| crystal | symmetry | functional | result |
|---|---|---|---|
| CsBi2F7 | Cmmm | GGA-PBEsol | formation energy from the elements -2.53 eV atom⁻¹ |
| Cl | I4/m | HISS | calculated smallest direct gap 5.150 eV |